Relaxed structures from a DFT study of interstitial C near the interface of SiO2 on 4H-SiC(1-100)

They can include metastable forms and reference structures, such as a clean host or a free molecule. Learned potentials proposed many of the starting structures, and made any amorphous part.

A periodic cell (C81H4O69Si112, charge -2), relaxed in HSE06:
266
Lattice="12.3112 0 0 0 10.0772 0 -0.1149 0.7693 25.09" pbc="T T T"
C 4.62 7.172 0.15
Si 7.63 5.164 0.181
Si 4.527 5.252 0.167
C 7.789 7.071 0.175
H 3.052 10.008 0.19
Si 1.49 5.269 0.339
C 10.756 7.034 0.348
C 1.51 7.16 0.28
Si 10.764 5.139 0.353
Si 6.183 7.755 1.04
C 9.163 4.538 1.14
C 6.081 4.571 1.07
Si 3.076 7.745 1.135
Si -0.005 2.636 1.171
Si 6.108 2.688 1.155
Si 9.197 2.694 1.24
Si 3.04 2.768 1.151
C -0.005 4.525 1.206
C 3.048 4.66 1.21
Si 9.23 7.748 1.185
Si 12.292 7.743 1.188
C 3.058 9.617 1.216
C 6.179 9.643 1.176
C 9.204 9.647 1.192
C 12.246 9.624 1.208
Si 1.509 0.181 2.048
Si 4.608 0.192 2.033
C 4.566 2.092 2.03
Si 7.678 0.181 2.096
Si 10.734 0.176 2.101
C 1.538 2.076 2.054
C 7.645 2.079 2.084
C 10.753 2.072 2.089
Si 6.118 5.212 2.879
Si 9.191 5.208 2.917
C 3.07 7.131 2.935
C 6.162 7.111 2.856
Si 3.058 5.244 2.962
Si 12.29 5.193 2.962
C 9.22 7.105 2.95
C 12.292 7.094 2.957
Si 1.522 2.702 3.827
Si 4.583 2.705 3.811
Si 7.662 2.703 3.837
Si 10.751 2.7 3.843
C 4.597 4.596 3.823
C 7.654 4.592 3.811
C 10.733 4.587 3.832
Si 1.523 7.74 3.829
Si 4.619 7.746 3.788
Si 7.676 7.731 3.811
Si 10.756 7.727 3.841
C 1.51 9.629 3.833
C 4.607 9.635 3.817
C 1.521 4.592 3.859
C 7.679 9.62 3.857
C 10.745 9.617 3.864
Si -0.022 0.181 4.728
Si 3.058 0.18 4.704
Si 6.135 0.184 4.715
Si 9.213 0.179 4.739
C -0.021 2.079 4.723
C 3.054 2.077 4.712
C 6.123 2.078 4.704
C 9.209 2.077 4.729
Si 1.513 5.225 5.627
Si 4.597 5.227 5.593
Si 7.666 5.226 5.591
Si 10.742 5.225 5.605
C 1.519 7.12 5.618
C 4.609 7.123 5.581
C 7.676 7.118 5.595
C 10.752 7.115 5.619
Si -0.029 2.708 6.492
Si 3.05 2.706 6.479
Si 6.132 2.705 6.468
Si 9.215 2.707 6.499
C 3.06 4.598 6.506
C 6.128 4.594 6.475
C 9.209 4.597 6.493
C 12.274 4.598 6.508
Si -0.026 7.743 6.51
Si 3.067 7.742 6.487
Si 6.142 7.746 6.479
Si 9.213 7.744 6.497
C -0.024 9.631 6.504
C 3.054 9.632 6.484
C 6.138 9.634 6.488
C 9.219 9.634 6.51
C 4.594 2.081 7.335
C 1.504 2.083 7.365
C 7.67 2.083 7.361
C 10.757 2.091 7.403
Si 1.515 10.265 7.379
Si 4.594 10.262 7.361
Si 7.677 10.267 7.377
Si 10.758 10.269 7.401
Si 6.128 5.23 8.243
C 6.15 7.122 8.25
Si 3.059 5.227 8.292
Si 9.212 5.234 8.274
Si 12.265 5.231 8.291
C -0.035 7.124 8.296
C 3.068 7.122 8.274
C 9.214 7.127 8.275
Si 1.493 2.704 9.135
Si 4.598 2.711 9.089
Si 7.668 2.716 9.129
C 7.659 4.603 9.108
C 4.599 9.623 9.125
C 7.684 9.641 9.145
Si 10.758 2.72 9.193
C 1.493 4.595 9.156
C 4.614 4.601 9.175
C 10.731 4.613 9.22
Si 1.519 7.748 9.157
Si 4.628 7.738 9.15
Si 7.679 7.755 9.163
Si 10.732 7.755 9.197
C 1.509 9.636 9.155
C 10.763 9.645 9.177
C 3.058 2.054 9.92
C 6.114 2.081 9.963
C 9.201 2.089 10.019
Si 3.063 10.234 10.019
Si 6.132 10.274 9.996
Si 9.221 10.281 10.047
C -0.007 2.107 10.111
Si -0.013 10.279 10.087
Si 1.482 5.244 10.928
Si 7.647 5.246 10.86
C 1.523 7.135 10.928
C 4.671 7.123 10.931
C 7.682 7.145 10.943
Si 4.654 5.229 10.992
Si 10.72 5.268 11.033
C 10.707 7.162 11.005
Si 3.042 2.705 11.623
Si 6.072 2.692 11.721
C 3.036 4.595 11.74
Si 9.214 2.7 11.791
C 9.12 4.577 11.789
Si 3.114 7.705 11.776
Si -0.025 7.775 11.808
Si 6.179 7.818 11.847
C 3.076 9.578 11.801
C 6.14 9.691 11.754
C 9.224 9.709 11.827
Si -0.005 2.766 11.934
C 6.21 4.564 11.873
C -0.043 4.663 11.939
Si 9.165 7.835 11.903
C -0.009 9.638 11.869
C 4.521 2.102 12.596
C 7.611 2.135 12.625
C 1.622 2.055 12.667
C 10.739 2.104 12.699
Si 1.568 10.222 12.716
Si 4.598 10.29 12.654
Si 7.653 10.347 12.663
Si 10.77 10.31 12.773
O 8.702 4.954 13.141
O 3.286 6.929 13.22
O -0.051 7.119 13.3
Si 2.992 5.342 13.45
O 6.376 7.527 13.465
O 8.938 7.6 13.524
Si 7.168 4.458 13.563
Si 0.079 5.529 13.646
H 10.675 2.471 13.733
O 2.137 2.533 13.941
O 7.328 2.837 13.866
Si 3.776 2.79 14.144
H 4.637 9.835 14.056
O 1.57 5.249 14.182
O 1.713 9.7 14.237
O 7.593 9.763 14.169
O 4.014 4.414 14.304
O 10.861 9.862 14.317
Si 7.628 8.14 14.39
O 11.394 5.166 14.841
O 6.684 5.093 14.923
O 4.222 2.115 15.506
O 2.711 7.699 15.745
Si 1.686 8.966 15.694
O 0.149 8.495 15.925
Si 11.124 9.448 15.88
O 7.536 7.907 15.962
O 11.125 3.07 16.302
Si 11.326 4.677 16.405
O 4.998 6.36 16.402
Si 6.139 5.198 16.462
O 9.76 8.939 16.474
O 11.606 0.617 16.75
Si 3.927 7.477 16.819
O 2.233 10.037 16.788
Si 4.234 2.832 16.97
O 5.53 3.783 17.003
O 10.086 5.323 17.139
O 4.565 8.974 17.061
O 2.993 3.85 17.164
O 0.462 4.898 17.166
Si 8.396 8.498 17.322
Si 11.725 2.046 17.404
O 7.387 5.496 17.366
O 0.974 2.387 17.662
Si 3.557 10.086 17.744
O 4.157 1.513 17.922
Si 1.537 3.885 17.868
O 7.601 9.875 17.887
Si 8.81 5.66 18.168
O 3.212 7.043 18.206
C 8.838 7.377 18.663
O 11.003 2.25 18.807
O 8.805 4.312 19.145
O 3.203 9.494 19.213
O 10.081 7.803 19.27
O 1.777 4.203 19.428
Si 7.809 10.345 19.463
Si 3.37 7.904 19.575
O 9.348 10.123 19.73
O 7.58 1.913 19.785
O 4.876 7.64 20.073
Si 8.466 3.231 20.297
Si 10.509 9.045 20.331
Si 11.163 1.971 20.409
O 11.997 8.181 20.446
O 6.829 9.417 20.453
O 2.25 7.417 20.598
O 11.463 10.505 20.692
Si 1.109 4.17 20.906
O 9.803 2.639 21.012
O 0.08 2.93 20.995
Si 6.118 8.066 21.014
O 0.424 5.62 21.132
Si 0.718 7.231 21.131
O 6.972 6.724 21.341
O 7.775 4.175 21.486
O 9.717 8.809 21.8
O 2.346 3.966 22.009
Si 7.806 5.631 22.191
O 9.259 6.325 22.492
O 5.411 8.335 22.464
O 0.76 7.68 22.693
Si 9.411 7.87 23.008
O 2.928 9.033 23.185
Si 2.709 4.424 23.508
Si 4.477 8.925 23.594
O 7.26 5.442 23.742
Si 1.406 8.744 23.663
O 0.726 10.239 23.69
O 4.053 5.36 23.773
O 4.99 10.48 23.76
O 7.652 0.902 23.888
O 10.492 0.862 23.906
O 8.038 8.249 23.904
O 1.441 5.33 23.972
O 10.662 8.127 24.043
H 10.735 5.452 24.052
Si 11.979 1.008 24.564
Si 6.181 1.111 24.57
Si 9.077 1.203 24.607
O 2.873 3.207 24.616
O -0.081 2.625 24.795
O 5.96 2.715 24.777
O 9.091 2.821 24.838

A periodic cell (C80H4O69Si112), relaxed in r2SCAN:
265
Lattice="12.3112 0 0 0 10.0772 0 -0.1149 0.7693 25.09" pbc="T T T"
Si 7.646 5.164 0.235
Si 4.544 5.381 0.219
C 7.696 7.08 0.232
C 1.471 7.212 0.197
C 4.572 7.249 0.222
H 3.024 10.048 0.152
Si 10.718 5.17 0.296
Si 1.459 5.335 0.285
C 10.67 7.058 0.251
C 6.058 4.593 1.04
Si 6.096 2.696 1.119
Si 12.294 2.681 1.129
Si 3.054 2.827 1.089
C 12.285 4.57 1.128
C 3.04 4.719 1.126
Si 3.012 7.803 1.14
Si 6.149 7.798 1.11
Si 12.234 7.791 1.095
C 6.166 9.678 1.147
Si 9.196 2.721 1.225
C 9.165 4.565 1.158
Si 9.19 7.779 1.17
C 3.036 9.665 1.182
C 9.192 9.678 1.164
C 12.233 9.67 1.164
Si 1.492 0.226 2.021
Si 4.591 0.227 2.011
C 1.542 2.126 1.985
C 4.551 2.127 1.988
Si 7.669 0.212 2.078
Si 10.725 0.207 2.081
C 7.635 2.111 2.053
C 10.756 2.104 2.061
Si 6.105 5.241 2.888
Si 9.191 5.238 2.923
Si 12.272 5.23 2.915
Si 3.046 5.284 2.929
C 6.136 7.137 2.881
C 9.203 7.133 2.93
C 12.263 7.13 2.879
C 3.037 7.167 2.913
Si 1.521 2.731 3.792
Si 4.571 2.729 3.791
Si 7.655 2.725 3.821
Si 10.752 2.725 3.826
C 1.511 4.622 3.803
C 4.578 4.622 3.792
C 7.646 4.614 3.793
C 10.738 4.612 3.81
Si 1.492 7.773 3.799
Si 4.592 7.777 3.79
Si 7.668 7.758 3.814
Si 10.745 7.756 3.816
C 7.671 9.646 3.836
C 10.741 9.644 3.838
C 1.499 9.662 3.8
C 4.594 9.664 3.792
Si 3.047 0.204 4.69
Si 6.127 0.206 4.702
Si 9.21 0.201 4.727
Si 12.284 0.206 4.714
C -0.017 2.103 4.695
C 3.045 2.102 4.686
C 6.114 2.101 4.68
C 9.207 2.1 4.705
Si 1.512 5.245 5.598
Si 4.591 5.245 5.581
Si 7.666 5.243 5.585
Si 10.75 5.243 5.592
C 1.51 7.14 5.582
C 4.599 7.141 5.567
C 7.678 7.135 5.585
C 10.757 7.134 5.59
Si -0.02 2.722 6.48
Si 3.049 2.72 6.469
Si 6.13 2.719 6.458
Si 9.219 2.721 6.488
C -0.028 4.611 6.486
C 3.056 4.611 6.482
C 6.126 4.607 6.457
C 9.215 4.61 6.473
Si -0.023 7.758 6.495
Si 3.06 7.757 6.475
Si 6.141 7.761 6.47
Si 9.221 7.759 6.485
C -0.018 9.647 6.487
C 3.054 9.646 6.468
C 6.138 9.648 6.472
C 9.226 9.648 6.495
C 4.594 2.091 7.325
C 7.672 2.094 7.347
C 1.509 2.092 7.359
C 10.764 2.102 7.387
Si 1.519 10.274 7.377
Si 4.596 10.272 7.355
Si 7.683 10.277 7.368
Si 10.767 10.279 7.396
Si 6.136 5.234 8.235
C 6.159 7.127 8.235
Si -0.028 5.236 8.28
Si 3.068 5.232 8.28
Si 9.226 5.238 8.262
C -0.016 7.129 8.277
C 3.075 7.127 8.259
C 9.232 7.133 8.258
Si 1.508 2.704 9.14
Si 4.606 2.712 9.089
Si 7.678 2.716 9.124
C 1.51 4.595 9.15
C 7.672 4.604 9.095
Si 4.638 7.739 9.142
Si 7.695 7.757 9.145
C 4.611 9.624 9.121
C 7.7 9.643 9.136
Si 10.773 2.721 9.187
C 4.623 4.601 9.165
C 10.748 4.612 9.204
Si 1.534 7.749 9.157
Si 10.755 7.757 9.181
C 1.526 9.636 9.155
C 10.786 9.647 9.174
C 3.072 2.053 9.934
C 6.125 2.078 9.963
C 9.216 2.086 10.013
Si 3.08 10.231 10.027
Si 6.148 10.27 9.995
Si 9.242 10.28 10.042
C 0.007 2.102 10.114
Si 0.013 10.275 10.1
Si 1.515 5.235 10.926
Si 7.67 5.239 10.851
C 1.549 7.127 10.934
C 4.689 7.114 10.925
C 7.708 7.137 10.921
Si 4.673 5.219 10.991
Si 10.749 5.26 11.02
C 10.747 7.154 10.983
Si 3.065 2.693 11.647
Si 6.089 2.678 11.729
Si 9.238 2.687 11.791
C 3.064 4.584 11.758
C 9.15 4.564 11.772
Si 3.142 7.696 11.787
Si 0.002 7.764 11.817
Si 6.204 7.8 11.826
C 3.108 9.567 11.813
C 6.169 9.674 11.754
C 9.26 9.696 11.824
Si 0.016 2.75 11.944
C -0.013 4.646 11.924
C 6.234 4.552 11.87
Si 9.209 7.82 11.858
C 0.037 9.626 11.9
C 4.546 2.086 12.627
C 7.635 2.111 12.621
C 1.642 2.038 12.692
C 10.759 2.085 12.714
Si 4.634 10.27 12.669
Si 7.686 10.324 12.661
Si 1.625 10.203 12.768
Si 10.807 10.288 12.785
O 8.732 4.934 13.147
O 3.317 6.924 13.239
O -0.051 7.096 13.313
O 6.421 7.474 13.445
Si 7.195 4.436 13.547
Si 3.029 5.33 13.472
O 9.013 7.553 13.478
Si 0.11 5.497 13.615
H 10.683 2.469 13.742
O 7.347 2.817 13.879
O 2.15 2.537 13.982
H 4.692 9.796 14.066
Si 3.798 2.763 14.186
O 1.593 5.251 14.193
O 7.648 9.707 14.166
Si 7.698 8.076 14.32
O 1.884 9.709 14.309
O 10.933 9.806 14.334
O 4.035 4.394 14.353
O 11.411 5.039 14.778
O 6.724 5.073 14.917
O 4.211 2.042 15.546
O 2.918 7.653 15.841
Si 1.912 8.946 15.763
O 7.714 7.796 15.896
Si 11.302 9.378 15.864
O 0.362 8.503 15.968
Si 11.405 4.696 16.366
O 11.04 3.124 16.526
Si 6.245 5.053 16.467
O 10.077 8.587 16.495
O 5.176 6.27 16.56
O 11.585 0.615 16.74
Si 4.109 7.398 16.945
Si 4.316 2.723 17.019
O 5.636 3.645 16.998
O 0.579 4.917 17.031
O 2.433 9.928 16.962
O 10.256 5.56 17.077
O 3.125 3.809 17.249
Si 8.595 8.456 17.151
O 4.776 8.87 17.22
O 7.574 5.2 17.329
Si 11.787 2.015 17.444
O 1.043 2.403 17.567
O 7.992 9.862 17.651
Si 1.613 3.902 17.787
Si 3.777 9.967 17.925
O 4.282 1.435 18.021
Si 8.939 5.677 18.025
O 3.397 6.915 18.336
O 8.72 7.272 18.285
O 11.258 2.085 18.951
Si 7.991 10.502 19.233
O 8.172 2.143 19.321
O 1.7 4.342 19.344
O 9.158 4.686 19.291
O 3.438 9.308 19.4
O 9.562 9.956 19.528
Si 3.032 7.75 19.668
O 1.454 7.715 19.962
O 6.825 9.997 20.095
Si 8.754 3.372 20.195
Si 11.355 2.076 20.558
O 11.235 8.025 20.564
Si 1.133 4.317 20.843
Si 10.402 9.431 20.764
O 3.717 6.907 20.927
Si 0.303 7.313 21.015
O 10.027 2.828 21.059
O 0.299 2.963 21.099
O 0.274 5.679 21.113
O 11.474 10.631 21.113
O 7.896 4.066 21.427
O 6.088 5.783 21.635
O 2.446 4.212 21.864
O 9.33 9.185 21.955
Si 4.807 6.611 22.051
O 8.684 6.635 22.107
Si 7.588 5.424 22.213
O 0.675 7.89 22.485
O 5.28 7.982 22.698
Si 9.016 8 22.961
O 2.92 9.034 23.139
Si 2.707 4.576 23.391
O 4.079 5.689 23.475
Si 1.375 8.809 23.586
Si 4.436 8.942 23.671
O 0.743 10.317 23.651
O 5.062 10.433 23.661
O 7.672 0.952 23.849
O 7.433 5.284 23.835
O 10.501 0.89 23.882
O 1.458 5.47 23.869
O 10.378 8.055 23.904
O 7.732 8.314 23.941
H 10.606 5.479 23.982
Si 6.2 1.117 24.523
Si 11.984 1.072 24.536
O 3.004 3.408 24.492
Si 9.085 1.244 24.586
O -0.065 2.69 24.735
O 5.934 2.723 24.731
O 9.113 2.864 24.813
